Crystal & Symmetry & Case & Theory & Remark & Result \\
\hline
Mo8Pd & #139 & - & EAM (force field) & - & modulus of rigidity (Hill average) 112.4 GPa; polycrystalline Young's modulus (Hill) 291.5 GPa; c11 391.1 GPa; c12 164.7 GPa; c13 159.0 GPa; c33 408.1 GPa \\
GePbS4 & #82 & - & DFT (LDA) & doubtful: it includes the strain energy of another functional's geometry & ΔH_f -0.21 eV/atom \\
BaAs2InS4 & #23 & - & DFT-r2SCAN & - & ΔH_f -0.76 eV/atom \\
Zr3CuAu2Ga3Sn3 & P-1 & - & DFT-r2SCAN & - & near-Fermi-level density of states (DOS, window half-width ≈ 0.4 eV) 0.378 states/eV per atom \\
Mg3BN3 & P4/mmm & +3% biaxial strain in the (001) plane, other dimensions held & DFT-HSE06 & - & calculated electronic band gap 1.15 eV \\
Cu6SnGe & P-6m2 & - & r²SCAN+SOC & - & near-Fermi-level density of states (DOS, window half-width ≈ 0.2 eV) 0.261 states/eV per atom \\
ZrRuCoGa & #216 & - & DFT-PBEsol & - & orientation-averaged ρλ product 73.97 10⁻¹⁶ Ω m²; isotropic Poisson ratio (VRH) 0.306; longitudinal sound speed in the polycrystalline material 5.845 km s⁻¹; S-wave velocity of the polycrystalline material 3.092 km s⁻¹; Debye temperature from elastic constants 424.4 K; mean magnitude of the group velocity on the Fermi surface 3.444 10⁵ m/s \\
TiNbSnC & #186 & on the lattice of TiNbGaC & DFT-r2SCAN & - & near-Fermi-level density of states (DOS, window half-width ≈ 0.2 eV) 0.457 states/eV per atom \\